DFT results

HSE06+D3 run on PO2 (Pnma, #62) finished: ΔHf = -1.9 eV/atom
DFT-r2SCAN run on Cr2B (I4/mcm, #140) finished: ΔHf = -0.2 eV/atom
r2SCAN+U run on Mo3Cr2O12 (R-3c, #167) finished: ΔHf = -2.1 eV/atom
r2SCAN+rVV10 run on alpha-Zn2BaAs2 finished: ΔHf = -0.8 eV/atom